DFT results

The (100) surface plane of tetragonal MnSnGe (P4/nmm, No. 129) (film thickness 10.8 Å) was studied in DFT (LDA) (remark: not the ground state), where its net moment equals 0.8 μB/atom.